Simulation summary

## hydroxylated monoclinic HfO2(-111), with 2.3 terminal OH, 2.3 bridging OH and 2.3 H2O per nm², N atom (bonded to 2 H and C, and to Hf of the surface; donating an H bond to O) of intact adsorbed aniline, coverage 0.76 per nm²
HSE06 ΔSCF on r²SCAN+rVV10 geometries results
remark: its lab check passed, but had no case like this
core-level N 1s binding energy (from the vacuum level of the adsorbate-free surface, calibrated to one measured line): 405.07 eV

## bare Al(111), band of the symmetric C-H stretch of CH3 bonded to N (2 modes per cell) at the reacting site before the step SiMe3* → SiMe2* + Me* (earlier: SiMe3(NMe2) dissociates at its bond to NMe2), 1.1 nm² cell
r²SCAN+rVV10 results
remark: not checked against measurements
infrared intensity (per cell, field normal to the surface): 9.4 km/mol

## InP, C–Sn defect pair (C_{P}–Sn_{In}), charge 0, atom: In with 1 C at 2.27 Å and 3 P at 2.59 to 2.60 Å, 2.3 Å from the defect
r2SCAN results
Bader charge of In (ground state): 0.90 e
change in the Bader charge of In (from the perfect crystal): 0.08 e

## a single In adatom at an A step (with a square microfacet) of Pd(111)
transition-state theory on r²SCAN+rVV10 with PBEsol's prefactor results
remark: this method missed its lab check on barriers; the slab's magnetism may be an artefact
rate per path of hopping along the step's foot (25 °C): 1.4e+07 s⁻¹
rate per path of hopping along the step's foot (100 °C): 1.6e+08 s⁻¹
rate per path of hopping along the step's foot (250 °C): 2.7e+09 s⁻¹
rate per path of hopping along the step's foot (400 °C): 1.3e+10 s⁻¹

## amorphous Ga-Zn mixed oxide with a molar Ga-to-Zn ratio of 5:1, O atom (bonded to 3 Ga; 2.52 Å from the defect) at interstitial H (charge -1; as a hydroxyl; nearest metals Zn at 2.3 Å, Ga at 2.3 Å, Ga at 2.4 Å, Ga at 2.7 Å and Ga at 3.0 Å)
LAK on r²SCAN geometries results
remark: such values missed their lab check; a learned potential made the glass; metals trap two of the electrons; includes a lasting rearrangement of the glass
quadrupole coupling C_Q of ¹⁷O: 5.27 MHz

## amorphous In-Ga oxide (In:Ga = 1:1), In atom (bonded to 6 O at 2.09 to 2.24 Å), defect-free, quenched sample 5
r2SCAN results
remark: such values missed their lab check, which had only other elements; a learned potential made the glass
quadrupole coupling C_Q of ¹¹⁵In: -165 MHz
field-gradient asymmetry η: 0.29

## bare tetragonal SrTiO3(001), SrO-ended, ordered monolayer of the alcohol C10H5F17O (R-OH → RO* + H*, R = 1H,1H,2H,2H-perfluorodecyl, H* on a surface anion), grafting density 1.65 molecules/nm², 1 per simulation cell
r²SCAN+rVV10 on rev-vdW-DF2 geometries results
remark: not checked against measurements
reaction energy per molecule (from the uncoated surface and the gas, negative if favourable): -2.57 eV

## amorphous Ga-Zn oxide (Ga:Zn = 1:5), O atom (bonded to 1 Ga and 3 Zn; to 1 Ga and 2 Zn without the defect; 2.89 Å from the defect) at an O vacancy holding one H (charge +1; as H on metal; the missing O was bonded to 4 Zn; nearest metals Zn at 1.6 Å, Zn at 2.0 Å, Zn at 2.1 Å, Zn at 2.9 Å and Zn at 3.5 Å)
HSE06 on r²SCAN geometries results
remark: such values missed their lab check; a learned potential made the glass
quadrupole coupling C_Q of ¹⁷O: 3.79 MHz

## β-Si3N4(0001) with 6.0 F and 6.0 NH per nm², one impact of a neutral 50 eV Ar atom, incident along the normal, aimed at a point 0.1 Å from the highest Si atom, on a line that passes 0.93 Å from F 1.1 Å above the top and 0.10 Å from Si 0.1 Å below the top, slab at 0 K
r²SCAN molecular dynamics results
remark: one trajectory, not a mean
kinetic energy of the atoms that stay (at the run's end, after 241 fs): 9.47 eV
gain in potential energy (at the run's end, after 241 fs): 15.56 eV
energy carried off by the damping that stands for the surrounding solid (at the run's end, after 241 fs): 22.69 eV

## wurtzite ZnO [P63mc], Ag on Zn's site next to Mg on Zn's site, charge 0, spin 1/2, about C1 symmetry, nucleus: Zn with 4 O at 1.96 to 1.99 Å, 3.06 Å from the atom with the most spin
HSE06 results
remark: the isotropic part lacks core polarization
isotropic ⁶⁷Zn hyperfine coupling a: -5.62 MHz
axial ⁶⁷Zn hyperfine coupling b (A∥ = a + 2b): 0.67 MHz

## V_O near the SiO₂/Si₀.₇₅Ge₀.₂₅(110) interface, Si₀.₇₅Ge₀.₂₅ strained to Si, 0.3 Å inside amorphous SiO₂ from interface 1, site coordinated by 2 Si, Fermi level at the valence band maximum of Si₀.₇₅Ge₀.₂₅, relative to O₂ molecules
r2SCAN results
remark: one site in one model; not checked against measurements
formation energy (charge 0): 4.58 eV

## V_O with extra N near the Al₂O₃-on-4H-SiC(0001) interface, 0.8 Å into the amorphous Al₂O₃ from interface 1, the Si face (0001) of 4H-SiC against Al₂O₃
HISS results
remark: one site in one model; not checked against measurements
binding energy (positive if bound) relative to a free N atom (charge +1 before and after): 3.87 eV

## acidic Ta–O hydrolysis (cluster: TaO(OH)₂-OTaO(OH)₂, model for: Ta₂O₅, etchant: aq. H₃O⁺), extra explicit H2O: 3, etchant: 1 mol/L, reaction type: hydrolysis
ωB97M-V/SMD//B3LYP-D4 results
remark: this method missed its lab check; the metal has fewer neighbors than in many solids, so may react far more easily than its film; the metal may hold too few waters; ωB97M-V's barriers on metals are below measured ones; forms with a further bridge, which can be much lower, were left out
Gibbs energy barrier at 25 °C (largest rise from the reactants or any minimum reached first): 67.7 kJ/mol
log10 of the Eyring rate per bond in s⁻¹ (25 °C, 1 mol/L of etchant): 0.9

## Mg-doped Ge (Fd-3m, 6.8×10²⁰ cm⁻³, 1.56 at.% substitutional Mg), periodic dopants in the neutral charge state, undoped r2SCAN lattice vectors, spin-orbit effects omitted, bottom of the conduction band taken at L
TASK on r²SCAN geometries results
remark: not checked against measurements
energy of the conduction valley at Γ relative to the band edge (undoped host): -0.077 eV
change on doping in the energy of the conduction valley at Γ relative to the band edge: 0.017 eV
energy of the conduction valley at 0.81 of the way from Γ to X relative to the band edge (undoped host): 0.439 eV
change on doping in the energy of the conduction valley at 0.81 of the way from Γ to X relative to the band edge: -0.026 eV

## rutile TiO₂, Tc-on-Ti substitution, charge 0, spin 3/2, about D2h symmetry, nucleus: Ti with 6 O at 1.93 to 2.00 Å, 2.98 Å from the atom with the most spin, mean of 2 alike
PBEsol on HSE06 geometries results
remark: hardly checked against measurements for such a metal
isotropic ⁴⁷Ti hyperfine coupling a: -2.84 MHz
axial ⁴⁷Ti hyperfine coupling b (A∥ = a + 2b): -0.15 MHz

## reaction HfCpCl3(g) + 2 SiH3Cl(g) → HfSi(s) + 1/2 CpH(g) + SiCl2(g) + 5/4 C2H4(g) + 3 HCl(g)
rev-vdW-DF2 results
remark: this method missed its lab check, putting depositions too far uphill
electronic reaction energy: 5.00 eV
reaction free energy with each gas at 1 bar (200 °C): 3.25 eV
reaction free energy with each gas at 1 bar (300 °C): 2.87 eV
reaction free energy with each gas at 1 bar (400 °C): 2.50 eV

## amorphous In-Zn mixed oxide with a molar In-to-Zn ratio of 1:2, Zn atom (bonded to 4 O at 1.94 to 2.06 Å), defect-free, melt-quenched sample 5
r2SCAN results
remark: such values missed their lab check; a learned potential made the glass
quadrupole coupling C_Q of ⁶⁷Zn: 38.7 MHz
field-gradient asymmetry η: 0.26

## a-Si₂N₂O whose surface holds 1.7 NH₂, 3.4 OH and 3.4 NH per nm², O atom (bonded to H and C; donating an H bond to O) of intact adsorbed hexafluoroacetylacetone (enol), coverage = 0.85/nm2
r²SCAN ΔSCF on r²SCAN+rVV10 geometries results
remark: not checked against measurements; one small patch, and a learned potential made the glass; the surface is metastable, as it has a lower form; at best metastable, as a reacted form is lower
core-level O 1s binding-energy shift (relative to O bonded to H and C in gaseous Hhfac): -2.64 eV
initial-state part of the O 1s shift (relative to O bonded to H and C in gaseous Hhfac): -1.73 eV
final-state (screening) part of the O 1s shift (relative to O bonded to H and C in gaseous Hhfac): -0.91 eV

## CH₃C(ads) → CH₂C(ads) + H(ads) on Al/Cu-terminated θ-CuAl₂(101)
harmonic transition-state theory on optB88-vdW//rev-vdW-DF2 results
remark: the same calculation in rev-vdW-DF2 missed its lab check on barriers; the surface itself rearranges
log10 of the backward rate constant in s⁻¹ (300 °C, per site at unit coverages): 4.4

## SiO₂(101) (α-cristobalite, 4.9 single silanols/nm²), reaction O-SiMe(NMe2)2* + NH3 → O-SiMe(NH2)(NMe2)* + HNMe2 (co-reactant's ligand exchange; following O-H* + SiMe(NMe2)3 → O-SiMe(NMe2)2* + HNMe2; the grafted Si is bonded to one O of the surface), slab area 1.63 nm² per cell
HSE06-D3(BJ)//r²SCAN+rVV10 with a CCSD(T) cluster correction results
remark: r2SCAN+rVV10 missed its lab check on barriers; a higher saddle may lie on the way; a lower path may exist
activation barrier (from the adsorbed state): 1.86 eV
transition-state energy (relative to the separated reactants): 1.20 eV
reverse barrier (from the adsorbed products): 1.53 eV

## P diffusion along the (21-31) twin boundary in hcp Ru
PBEsol results
remark: the same calculation in r2SCAN missed its lab check
activation energy including any defect formation (along [-12-1-3]): 1.59 eV
activation energy including any defect formation (in the plane, perpendicular to [-12-1-3]): 2.29 eV

## Al(CH₃)₂Cl* → Al(CH₃)₂* + Cl* on Al/Sc-terminated Al₃Sc(111) with 2.5 Me-amd per nm², 2.03 nm² cell, Me-amd: N,N'-dimethylacetamidinate
optB88-vdW//rev-vdW-DF2 results
remark: the same calculation in rev-vdW-DF2 missed its lab check on clean surfaces' barriers
activation barrier from the adsorbed reactant: 0.34 eV
energy of the transition state relative to the gas-phase reactant: -1.02 eV

## (2×2)-O/Ir(111) (¼ ML, fcc hollow) after adsorption of 23.6 F per nm², removal of one surface atom as IrF3(g), 1.02 nm^2 surface supercell
rev-vdW-DF2//r²SCAN+rVV10 results
remark: not checked against measurements; a rebuilt layer, which a real surface needn't reach; an upper bound
removal energy (at the easiest site found, with any ligands taken from the surface): 3.76 eV

## interstitial-type H defect near the interface of an orthorhombic HfO₂(100) layer on non-crystalline SiO₂, on the a-SiO₂ side, 0.9 Å from interface 1, bonds: 1 O at charge +1, 1 Si at charge -1
HSE06 results
remark: one site in one model; the H stays a proton, with its electrons on the stack's own atoms
net spin moment (charge state 0): 1 μB
length of the H atom's shortest bond, to O (charge state 0): 1.009 Å
intrinsic atomic orbital (IAO) charge of the H atom (charge state 0): 0.40 e
largest Hirshfeld spin of one atom, on Hf (charge state 0): 0.37 μB